Computed values

the gas-phase dissociation guan → CH3CHNC(N(CH3)2)NCH(CH3)2 + CH3, parent molecule: the neutral radical of the N,N'-diisopropyl-2-dimethylamidoguanidinato ligand / r2SCAN-D4//ωB97X-D3(BJ) (remark: not checked against measurements) / bond dissociation energy at 0 K 0.88 eV
dissociation of AsH₂Cl into AsH₂ and Cl in the gas phase / PBE0-D3(BJ)//ωB97X-D3(BJ) (remark: not checked against measurements) / bond dissociation energy at 0 K 3.14 eV
gas-phase dissociation Zn(CH2Ph)Cl → Zn(CH2Ph) + Cl / r2SCAN-D4//ωB97X-D3(BJ) (remark: not checked against measurements) / bond dissociation energy at 0 K 4.49 eV
dissociation of Mo(O)HCl into MoOCl and H in the gas phase / ωB97M-V//ωB97X-D3(BJ) (remark: not checked against measurements) / bond dissociation energy at 0 K 2.94 eV
gas-phase dissociation Al(OiPr) → Al + OiPr / CCSD(T)//ωB97X-D3(BJ) (remark: not checked against measurements) / bond dissociation energy at 0 K 5.16 eV
the gas-phase dissociation LaO(OH) → La(OH) + O / ωB97M-V//ωB97X-D3(BJ) (remark: not checked against measurements) / bond dissociation energy at 0 K 7.12 eV
the gas-phase dissociation AlCpCl2 → AlCl2 + Cp / PBE0-D3(BJ)//ωB97X-D3(BJ) (remark: not checked against measurements) / bond dissociation energy at 0 K 3.36 eV
bond scission in a free Al(NCO)₃ molecule to form Al(NCO)₂ and NCO / PBE0-D3(BJ)//ωB97X-D3(BJ) (remark: not checked against measurements) / bond dissociation energy at 0 K 5.17 eV
reaction PbCl(g) → Pb(g) + Cl(g) / ωB97M-V//ωB97X-D3(BJ) (remark: not checked against measurements; an atom's spin-orbit lowering may be too small) / bond dissociation energy at 0 K 3.30 eV
bond scission in a free HfF₂(OH)₂ molecule to form HfF₂(OH) and OH / PBE0-D3(BJ)//ωB97X-D3(BJ) (remark: not checked against measurements) / bond dissociation energy at 0 K 5.57 eV
gas-phase dissociation BCl3(SMe2) → BCl3 + Me2S / ωB97M-V//ωB97X-D3(BJ) (remark: not checked against measurements) / bond dissociation energy at 0 K 0.65 eV
bond scission in a free CoO(OH)₂ molecule to form CoO(OH) and OH / B2GP-PLYP-D3(BJ)//ωB97X-D3(BJ) (remark: not checked against measurements; the double hybrid and the other functionals disagree) / bond dissociation energy at 0 K 1.33 eV
dissociation of MoF₅Cl into MoF₅ and Cl in the gas phase / CCSD(T)//ωB97X-D3(BJ) (remark: not checked against measurements; some of this molecule's thresholds have a large triples correction) / bond dissociation energy at 0 K 2.03 eV
gas-phase dissociation GaMe2Et → GaMe2 + C2H5 / CCSD(T)//ωB97X-D3(BJ) (remark: not checked against measurements) / bond dissociation energy at 0 K 3.08 eV
reaction MgH(g) → Mg(g) + H(g) / B2GP-PLYP-D3(BJ)//ωB97X-D3(BJ) (remark: not checked against measurements) / bond dissociation energy at 0 K 1.23 eV
the gas-phase dissociation SiH2I2 → SiHI2 + H / CCSD(T)//ωB97X-D3(BJ) (remark: not checked against measurements) / bond dissociation energy at 0 K 3.69 eV
gas-phase dissociation SbH2(SMe) → SbH(SMe) + H / ωB97M-V//ωB97X-D3(BJ) (remark: not checked against measurements) / bond dissociation energy at 0 K 2.65 eV
the gas-phase dissociation SiEt(NMe2)2 → Si(NMe2)2 + C2H5 / B2GP-PLYP-D3(BJ)//ωB97X-D3(BJ) (remark: not checked against measurements) / bond dissociation energy at 0 K 1.56 eV
the gas-phase dissociation ZrCl(OMe)2 → ZrCl(OMe) + OCH3 / CCSD(T)//ωB97X-D3(BJ) (remark: not checked against measurements; a ground state's spin is unsure) / bond dissociation energy at 0 K 5.36 eV
gas-phase dissociation iPrCpH → iPrCp + H, parent molecule: 1-isopropylcyclopentadiene / PBE0-D3(BJ)//ωB97X-D3(BJ) (remark: not checked against measurements) / bond dissociation energy at 0 K 3.27 eV
dissociation of GaH₃ into GaH₂ and H in the gas phase / ωB97M-V//ωB97X-D3(BJ) (remark: not checked against measurements) / bond dissociation energy at 0 K 3.40 eV
gas-phase dissociation SiMe3Et → SiMe2Et + CH3 / PBE0-D3(BJ)//ωB97X-D3(BJ) (remark: not checked against measurements) / bond dissociation energy at 0 K 3.78 eV
the gas-phase dissociation HfBr(NMe2) → Hf(NMe2) + Br / PBE0-D3(BJ)//ωB97X-D3(BJ) (remark: not checked against measurements; the spin-orbit correction may lower a closed shell slightly too much) / bond dissociation energy at 0 K 4.55 eV
gas-phase dissociation GaMe3(OMe2) → GaMe3 + Me2O / PBE0-D3(BJ)//ωB97X-D3(BJ) (remark: not checked against measurements) / bond dissociation energy at 0 K 0.47 eV
reaction BaCl(g) → Ba(g) + Cl(g) / ωB97M-V//ωB97X-D3(BJ) (remark: not checked against measurements) / bond dissociation energy at 0 K 4.55 eV
dissociation of CH₂F into CHF and H in the gas phase / B2GP-PLYP-D3(BJ)//ωB97X-D3(BJ) (remark: not checked against measurements) / bond dissociation energy at 0 K 4.11 eV
gas-phase dissociation ZrCp(NH2)2 → Zr(NH2)2 + Cp / r2SCAN-D4//ωB97X-D3(BJ) (remark: not checked against measurements; a ground state's spin is unsure) / bond dissociation energy at 0 K 4.42 eV
bond scission in a free Se(SiH₃)₂ molecule to form Se(SiH₃) and SiH₃ / CCSD(T)//ωB97X-D3(BJ) (remark: not checked against measurements) / bond dissociation energy at 0 K 3.24 eV
the gas-phase dissociation SiF3(NHMe) → SiF3 + NHMe / CCSD(T)//ωB97X-D3(BJ) (remark: not checked against measurements) / bond dissociation energy at 0 K 4.85 eV
dissociation of MoF₃Cl₂ into MoF₂Cl₂ and F in the gas phase / r2SCAN-D4//ωB97X-D3(BJ) (remark: not checked against measurements) / bond dissociation energy at 0 K 3.99 eV
gas-phase dissociation SiH2(iBu) → SiH(iBu) + H / B2GP-PLYP-D3(BJ)//ωB97X-D3(BJ) (remark: not checked against measurements) / bond dissociation energy at 0 K 2.87 eV
gas-phase dissociation RhCp(cod) → RhCp + cod, cod: 1,5-cyclooctadiene / PBE0-D3(BJ)//ωB97X-D3(BJ) (remark: not checked against measurements) / bond dissociation energy at 0 K 3.61 eV